{"compound": "H/Ge(001)-(2×1), H-covered everywhere but the reaction site", "system": "reaction Ge2H6(g) → GeH3* + GeH3* (dissociative adsorption; GeH3 goes to the Ge atom and GeH3 to the Sn atom) at neighbouring atoms of two dimers in one row (bare Ge and bare Sn), in-plane supercell area 2.56 nm²", "method": "HSE06-D3(BJ)//r2SCAN+rVV10 with a ωB97M-V cluster correction", "remark": "not checked against measurements", "adsorption energy before reaction, E(adsorbed) − E(separated) [eV]": -0.65, "reaction energy ΔE, separated reactants → product [eV]": -2.27}
{"compound": "ZnF2(110)", "system": "ligand transfer F* + SnCl4 → Cl* + SnFCl3, which hands Cl to a top Zn atom (originally bonded to 5 F), 1.65 nm² cell", "method": "r2SCAN+rVV10", "remark": "not checked against measurements", "E_ads of the reactant prior to reaction (more negative = stronger binding) [eV]": -1.48, "reaction energy from the separated reactants to the adsorbed products, before desorption [eV]": -1.90, "ΔE (separated reactants → separated products, most stable surface structure found) [eV]": 0.07}
{"compound": "α-cristobalite SiO₂(101) with 4.9 single Si-OH groups per nm²", "system": "reaction O-Ni(acac)* + H2S → O-Ni(SH)* + Hacac (co-reactant's ligand exchange; following O-H* + Ni(acac)2 → O-Ni(acac)* + Hacac; the grafted Ni is bonded to one O and one OH of the surface), in-plane supercell area 1.63 nm²", "method": "r2SCAN+rVV10", "remark": "not checked against measurements", "adsorption energy before reaction, E(adsorbed) − E(separated) [eV]": -0.58, "energy change on going from the separated reactants to the separated products [eV]": 0.83, "reaction energy ΔE, separated reactants → separated products, at the most favorable site found [eV]": 0.76, "reaction energy from separated reactants to adsorbed products, before desorption [eV]": -0.26, "energy needed to release the adsorbed product into the gas phase [eV]": 1.09}
{"compound": "GaN(10-10), with one NH2 on each top Ga and one H on each top N", "system": "reaction N-H* + Ga(NMe2)3 → N-Ga(NMe2)2* + HNMe2 (first ligand exchange), 0.99 nm² cell", "method": "r2SCAN+rVV10", "remark": "not checked against measurements", "adsorption energy before reaction, E(adsorbed) − E(separated) [eV]": -1.37, "energy change on going from the separated reactants to the separated products [eV]": 0.52, "reaction energy ΔE, separated reactants → separated products, at the most favorable site found [eV]": -1.23, "reaction energy from separated reactants to adsorbed products, before desorption [eV]": -0.84, "energy needed to release the adsorbed product into the gas phase [eV]": 1.36}
{"compound": "O-precovered W(110) (0.5 ML, 3-fold hollows, 2×1 overlayer)", "system": "reaction SiH3(NiPr2) → SiH3* + NiPr2* (dissociative adsorption), in-plane supercell area 1.13 nm²", "method": "RPBE//r2SCAN+rVV10", "remark": "not checked against measurements", "adsorption energy before reaction, E(adsorbed) − E(separated) [eV]": 0.22, "reaction energy ΔE, separated reactants → product [eV]": 1.99, "reaction energy for the lowest-energy site found, from separated reactants to product [eV]": 1.03}
{"compound": "β-Si3N4(0001) with 6.0 NH2 and 6.0 NH per nm²", "system": "reaction N-SiMe(NMe2)2* + NH3 → N-SiMe(NH2)(NMe2)* + HNMe2 (co-reactant's ligand exchange; following N-H* + SiMe(NMe2)3 → N-SiMe(NMe2)2* + HNMe2; the grafted Si is bonded to one NH of the surface), 1.50 nm² cell", "method": "RPBE//r2SCAN+rVV10", "remark": "not checked against measurements", "E(pre-reaction complex) − E(surface) − E(gas-phase reactant) [eV]": -0.03, "final-state energy with the by-product desorbed, referenced to the isolated reactants [eV]": -0.44, "reaction energy from isolated reactants to adsorbed products (before desorption) [eV]": -0.35, "energy change on desorption of the product molecule (adsorbed → gas) [eV]": -0.09}
{"compound": "Ge(111):H with one H per top Ge", "system": "etch step (*Ge)3GeCl + HF(g) → (*Ge)2GeClF + *GeH (HF breaking the Ge-Ge back bond), 1.25 nm² slab cell", "method": "r2SCAN+rVV10", "remark": "not checked against measurements", "E_ads of the reactant prior to reaction (more negative = stronger binding) [eV]": -0.31, "ΔE_rxn (separated reactants → product) [eV]": 0.50}
{"compound": "otherwise H-covered Si(110)", "system": "reaction SiH3CH3(g) → SiH2CH3* + H* (dissociative adsorption) at two top atoms that face each other across a trough (bare Si and bare Si), 1.25 nm² cell", "method": "rev-vdW-DF2//r2SCAN+rVV10", "remark": "not checked against measurements", "adsorption energy before reaction, E(adsorbed) − E(separated) [eV]": -0.41, "reaction energy ΔE, separated reactants → product [eV]": -2.39}
{"compound": "hydroxylated anatase TiO₂(001) with 4.7 terminal OH/nm²", "system": "reaction O-Ti(NMe2)3* + O3 → O-Ti(NMe2)2(NMeCH2-OOOH)* (oxidant's insertion; following O-H* + Ti(NMe2)4 → O-Ti(NMe2)3* + HNMe2; the grafted Ti is bonded to one O of the surface), in-plane supercell area 1.28 nm²", "method": "HSE06-D3(BJ)//r2SCAN+rVV10", "remark": "not checked against measurements; an electron probably moves on adsorption; the starting surface has a lower form; the surface has already gained unpaired spins", "adsorption energy before reaction, E(adsorbed) − E(separated) [eV]": -0.90}
{"compound": "(2×2) reconstruction of clean GaAs(111)A", "system": "reaction AsH3(g) → AsH2* + H* (dissociative adsorption; AsH2 goes to the Ga atom and H to the As atom) at two bonded surface atoms (bare Ga and bare As), in-plane supercell area 1.66 nm²", "method": "r2SCAN+rVV10", "remark": "not checked against measurements", "adsorption energy before reaction, E(adsorbed) − E(separated) [eV]": -0.42, "reaction energy ΔE, separated reactants → product [eV]": -0.51}
{"compound": "alpha-AlF₃ (011̄2), 6-fold coordinated site", "system": "ligand transfer F* + Ga(NMe2)3 → NMe2* + GaF(NMe2)2, which hands NMe2 to a top Al atom (originally bonded to 6 F), 1.92 nm² slab cell", "method": "r2SCAN+rVV10", "remark": "not checked against measurements", "E_ads of the reactant prior to reaction (more negative = stronger binding) [eV]": -3.50, "energy change of reaction, separated reactants to products after desorption [eV]": 0.55, "reaction energy from the separated reactants to the adsorbed products, before desorption [eV]": -2.36, "energy of the desorbed gaseous product relative to its adsorbed state [eV]": 2.90, "ΔE (separated reactants → separated products, most stable surface structure found) [eV]": 0.37}
{"compound": "monoclinic HfO₂(1̄11) hydroxylated to 2.3 terminal OH/nm² and 2.3 bridging OH/nm²", "system": "reaction O-H* + AlMeCl2 → O-AlCl2* + CH4 (first ligand exchange), A_cell = 1.31 nm²", "method": "r2SCAN+rVV10", "remark": "not checked against measurements", "E(pre-reaction complex) − E(surface) − E(gas-phase reactant) [eV]": -3.12, "final-state energy with the by-product desorbed, referenced to the isolated reactants [eV]": -3.65, "ΔE_rxn (separated reactants → separated products, best site found) [eV]": -3.77, "reaction energy from isolated reactants to adsorbed products (before desorption) [eV]": -3.77, "energy change on desorption of the product molecule (adsorbed → gas) [eV]": 0.13}
{"compound": "clean GaP(110) surface", "system": "etch step NF3(g) → F (on 1 Ga) + NF2 (on 1 P) (NF3 breaking its N-F bond), 1.25 nm² slab cell", "method": "HSE06-D3(BJ)//r2SCAN+rVV10", "remark": "not checked against measurements", "E_ads of the reactant prior to reaction (more negative = stronger binding) [eV]": -0.20, "ΔE_rxn (separated reactants → product) [eV]": -2.18}
{"compound": "Si0.5Ge0.5(100)-(2×1), with one H on each dimer atom", "system": "etch step (*Ge)2(*GeH)SiH + H2O2(g) → (*Ge)(*GeH)SiH(OH) + *Ge(OH) (H2O2 breaking the Si-Ge back bond), at the Si that starts bonded to H at 1.49, Ge at 2.38, Ge at 2.39 and Ge at 2.45 Å, whose 2.39 Å bond breaks, 1.22 nm² cell", "method": "HSE06-D3(BJ)//r2SCAN+rVV10", "remark": "not checked against measurements; one random arrangement of the alloy", "E_ads = E(surface + reactant) − E(surface) − E(reactant) [eV]": -0.28, "ΔE (separated reactants → product) [eV]": -3.55}
{"compound": "fluorinated β-Ga2O3(010), with 2.9 terminal F and 8.7 bridging F per nm²", "system": "etch step *GaF2 + HCl(g) → *GaF2-Cl + H (on 1 O) (HCl splitting its H-Cl bond), at a site with one Ga that starts bonded to F at 1.75, F at 1.99, O at 1.87, O at 1.87 and O at 2.05 Å, 1.37 nm² cell", "method": "HSE06-D3(BJ)//r2SCAN+rVV10", "remark": "not checked against measurements; the surface is metastable, as it has a lower form", "E_ads = E(surface + reactant) − E(surface) − E(reactant) [eV]": -0.62, "ΔE (separated reactants → product) [eV]": -0.64}
{"compound": "hydrogen-covered InN(0001̄)", "system": "reaction H(g) + H* → H2(g) (abstraction by a radical) at a surface N atom, 3/4 ML H, 1.30 nm² supercell", "method": "rev-vdW-DF2//r2SCAN+rVV10", "remark": "not checked against measurements", "adsorption energy before reaction, E(adsorbed) − E(separated) [eV]": -0.24, "energy change on going from the separated reactants to the separated products [eV]": -0.08, "reaction energy from separated reactants to adsorbed products, before desorption [eV]": -0.14, "energy needed to release the adsorbed product into the gas phase [eV]": 0.07}